Simulation summary

revPBE+D3 gives cadmium silicon phosphide chalcopyrite a longitudinal speed of sound of 5.77 km/s, a transverse speed of sound of 3.05 km/s and a Debye temperature of 368 K. In the lab, CdSiP2 (I-42d) shows a Debye temperature of 282 K (chalcopyrite).
HSE06, corrected for spin-orbit coupling predicts that thorium oxysulfide (space group #129) has a formation energy of -3.2 eV/atom.
r2SCANh gives lutetium (space group #194) an elastic constant C33 of 121 GPa, an elastic constant C44 of 39.0 GPa and an elastic constant C66 of 35.1 GPa. Experimentally, it has a C33 of 81.83 GPa (hcp, single crystal, 198 K), a C44 of 26.79 GPa (hcp, single crystal, 300 K, adiabatic) and a C66 of 27.1 GPa (hcp, single crystal, 300.1 K).
r2SCAN0 predicts that tungsten tetraboride (space group #194) has a volume of 8 Å³/atom.
GGA-PBE gives phenakite (beryllium silicate) a static dielectric constant of 6. Measurements on it find a static permittivity of 6.21 (phenakite).
HSE06 with spin-orbit coupling gives zinc-blende magnesium sulfide (r2SCAN-optimized structure) a computed least direct gap of 4.50 eV.
vdW-DF-cx gives uranium trisilicide (space group #221) a net magnetic moment of 0.0 μB/atom.
PET-OMATPES (a learned potential that was trained on r2SCAN), at its own relaxed structure and not DFT's predicts that B2 ScCu (space group Pm-3m) has a formation energy of -0.3 eV/atom.